- monoclinic ZrO2 in P21/c, Fe on Zr's site, charge +1, spin 5/2, about C1 symmetry, nucleus: Zr with 7 O at 2.04 to 2.29 Å, 3.15 Å from the atom with the most spin: DD-PBE0 on HSE06 geometries (remark: hardly checked against measurements for such a metal; the isotropic part is numerically unsure by about 3 MHz; the isotropic part lacks core polarization) a$_{iso}$(⁹¹Zr) -2.73 MHz
- HfZrO4 in Pc, C on O's site next to interstitial H, polar orthorhombic phase, Hf and Zr in alternate (001) planes, charge 0, spin 1/2, on the O site with 2 Hf and 1 Zr at a mean 2.11 Å, about C1 symmetry, nucleus: Zr with 6 O at 2.05 to 2.29 Å and 1 C at 2.30 Å, 2.3 Å from the atom with the most spin: r²SCAN on HSE06 geometries (remark: this charge is never the stable one; the isotropic part is numerically unsure by about 3 MHz; the isotropic part lacks core polarization; in a test radical the isotropic part was over 25% off the all-electron value) a$_{iso}$(⁹¹Zr) -55.0 MHz